gaseous c-C3F6, name: hexafluorocyclopropane
functional: r2SCAN-D4//ωB97X-D3(BJ)
remark: not checked against measurements
adiabatic ionization energy (rearranged cation): 9.54 eV
VDE of the anion: 1.99 eV

gaseous nPrSH, name: 1-propanethiol
functional: r2SCAN-D4//ωB97X-D3(BJ)
adiabatic ionization energy (AIE): 8.89 eV

gaseous SiH, name: silylidyne radical
functional: CCSD(T)//ωB97X-D3(BJ)
adiabatic ionization energy (AIE): 7.92 eV
EA_ad: 1.25 eV

gaseous ReO3Me, name: methyltrioxorhenium
functional: PBE0-D3(BJ)//ωB97X-D3(BJ)
remark: not checked against measurements
adiabatic ionization energy (rearranged cation): 10.26 eV
EA_vert: 1.01 eV
EA_ad: 1.33 eV
VDE of the anion: 1.85 eV

gaseous RuH2Cl, name: chlorodihydridoruthenium
functional: CCSD(T)//ωB97X-D3(BJ)
remark: not checked against measurements; a species has a lower, rearranged form; a ground state's spin is unsure
adiabatic ionization energy (rearranged cation): 8.19 eV

gaseous Mo(cod), name: (1,5-cyclooctadiene)molybdenum
functional: B2GP-PLYP-D3(BJ)//ωB97X-D3(BJ)
remark: not checked against measurements; a ground state's spin is unsure
adiabatic ionization energy (AIE): 6.25 eV
EA_ad: 0.47 eV
VDE of the anion: 0.45 eV

gaseous Rh(OH)2, name: dihydroxorhodium
functional: r2SCAN-D4//ωB97X-D3(BJ)
remark: not checked against measurements; a ground state's spin is unsure
adiabatic ionization energy (AIE): 8.92 eV

gaseous Ir(OH), name: hydroxoiridium
functional: ωB97M-V//ωB97X-D3(BJ)
remark: not checked against measurements
adiabatic ionization energy (AIE): 8.70 eV